Calculations on triclinic LiCo<sub>15</sub>(TeO<sub>3</sub>)<sub>8</sub>F<sub>16</sub> in P1 with r2SCAN+U yield a calculated density of 5.40 g/cm³ and a formation energy with respect to competing phases of 20 meV per atom.
With r²SCAN, we obtain for monoclinic Hf<sub>2</sub>TiNbC<sub>4</sub> in P2/m a calculated density of 9.78 g/cm³, a formation energy with respect to competing phases of 23 meV per atom, an E<sub>coh</sub> of 7.75 eV/atom and a density of states at the Fermi level of 0.21 per eV per atom.